Simulation summary

We ran r2SCAN+rVV10 on C12H18O4 (Cc, No. 9) and found that its C46 is -2.3 GPa.